Calculated properties

RuCoNiSi6 [#156], uniaxial strain ε = +1% along [11-20] by DFT-PBE => density of states within about 0.2 eV of the Fermi level 0.372 states/eV per atom, energy relative to the unstrained cell 0.553 meV/atom, uniaxial stress, positive in tension 1.420 GPa
NbMnIrNi [#25], +1% [100] uniaxial strain, lateral dimensions fixed by DFT-PBEsol => mean distance to the nearest neighbour 2.582 Å, shortest distance from Mn to its first shell of neighbours 2.610 Å, longest distance from Mn to its first shell of neighbours 2.757 Å
Pt3Pd4NiSi8 [Pm], at 3 GPa by DFT (LDA) => longest distance from Ni to its first shell of neighbours 2.455 Å, change in volume -1.514 %
Fe4Co3Ni [#123], P4/mmm site ordering, fraction of unlike pairs = 33% by PET-OMat-S (machine-learned potential) => energy relative to the Im-3m order -3.674 meV/atom
GeSi3C3Sn [#156] by SevenNet-l3i5 (machine-learned potential) (remark: doubtful: it includes the strain energy of another functional's geometry) => formation energy 0.01 eV/atom
MgGeN2 [#156], biaxially strained by +1% in the (0001) plane by DFT-PBEsol => strain normal to the (0001) plane -0.487 %
D022 TaAl3 [#139], uniaxial strain ε = -2% along [110] by DFT-PBEsol => mean transverse strain 0.275 %
TiSiN2O [Cm] by DFT-PBE => volume 13.3 Å³/atom